Calculated properties

Crystal	System	Method	Remark	Result
thermal ALD of ZrAl3 on the Al-terminated ZrAl3(110) surface of the D0₂₃ structure, with ZrBr4, Al(CH3)2Cl and H2 as first, second and third reactants	doses: 10 Pa for 2 s then 100 Pa for 10 s then 100 Pa for 10 s, with 5 s purges	a mean-field microkinetic model on rev-vdW-DF2 (worse than guessing on published processes)	this model missed its lab check; saturation is unsure, as dense layers rebuild the surface; growth, with solid C favoured; the amount may depend on the film's assumed reach; the co-reactant alone keeps depositing its own metal	net Al growth per cycle at 400 °C 7.4 atoms/nm²; net Zr growth per cycle at 400 °C 2.5 atoms/nm²
thermal ALD of Ni2Al3 on Al-terminated Ni2Al3(10-11) from Ni(CH2CHCH2)Cp, then Al(CH3)3	doses: 10 Pa for 2 s then 100 Pa for 10 s, with 5 s purges	a mean-field microkinetic model on r2SCAN+rVV10//rev-vdW-DF2 (worse than guessing on published processes)	this model missed its lab check; growth from the precursor alone may be false; the model has no sink for the precursor's carbon, so any that stays limits growth; no growth of Ni2Al3, with solid C favoured; that may be false, as this functional puts deposition too far uphill	net Al growth per cycle at 100 °C 0.00 atoms/nm²; net Ni growth per cycle at 100 °C 0.00 atoms/nm²; net Al growth per cycle at 200 °C 0.00 atoms/nm²; net Ni growth per cycle at 200 °C 0.00 atoms/nm²
thermal ALD of CuAl on Al/Cu-terminated η2-CuAl(001) (axes b < c < a) from Cu(hfac)2, then Al(CH3)3	doses: 10 Pa for 2 s then 100 Pa for 10 s, with 5 s purges, hfac: hexafluoroacetylacetonate	a mean-field microkinetic model on optB88-vdW//rev-vdW-DF2 (worse than guessing on published processes)	this model missed its lab check; the precursor already loosens a ligand as it lands; the model has no sink for the precursor's carbon, so any that stays limits growth; saturation is unsure, as dense layers rebuild the surface; no growth of CuAl, with solid Al2O3 favoured; that may be false, as this functional puts deposition too far uphill; the co-reactant alone keeps depositing its own metal	net Al growth per cycle at 400 °C 0.00 atoms/nm²; net Cu growth per cycle at 400 °C 0.00 atoms/nm²